DFT results

## ordered Hf0.25Zr0.75O2 in #115
rev-vdW-DF2 results
computed band gap: 4.10 eV

## LiAuCu in #74
DFT-PBEsol results
density of states within about 0.2 eV of the Fermi level: 0.280 states/eV per atom

## NaYF4 in #166
revTPSS results
remark: doubtful
hole mass (harmonic mean over directions): 2.250 m_e

## Sr3Cd in #225
PET-OMAD-S (machine-learned potential) results
volume: 38.7 Å³/atom

## orthorhombic Ni2Si, uniaxial strain ∥ [001]: +1%, transverse dimensions constant
DFT-PBEsol results
mean distance to the nearest neighbour: 2.307 Å
shortest distance from Ni to its first shell of neighbours: 2.300 Å
longest distance from Ni to its first shell of neighbours: 2.695 Å

## In2Ga2P3Sb in Amm2, +2% biaxial strain in the (010) plane
MACE-MPA-0 (machine-learned potential) results
energy relative to the unstrained cell: 7.131 meV/atom
mean in-plane stress, positive in tension: 2.196 GPa

## Mg3SeTe2 in #156
DFT-PBEsol results
density: 3.655 g/cm³
mean distance to the nearest neighbour: 2.676 Å
lattice constant a: 4.430 Å
mean distance from the Mg site to its 4 nearest neighbours: 2.718 Å

## ordered Sn0.4Si0.6 in #44, cell parameters taken from Ge2Si3
DFT-r2SCAN results
density of states within about 0.2 eV of the Fermi level: 0.077 states/eV per atom